Computed values

[rev-vdW-DF2] unmodified nickel (111), ordered monolayer of the carboxylic acid C12H25NO2 (R-COOH → RCOO* + ½ H2, R = 11-aminoundecyl), 4.81 molecules per square nanometre, with 1 in the computational cell (remark: not checked against measurements; uncertain by about 0.2 μB): change in the ferromagnetic slab's spin moment on coating = 0.2 μB per molecule
[rev-vdW-DF2] unmodified cobalt (0001), ordered monolayer of the thiol C12H26S (R-SH → RS* + ½ H2, R = dodecyl), 3.81 molecules per square nanometre, with 1 in the computational cell (remark: not checked against measurements; uncertain by about 0.2 μB): change in the ferromagnetic slab's spin moment on coating = -0.5 μB per molecule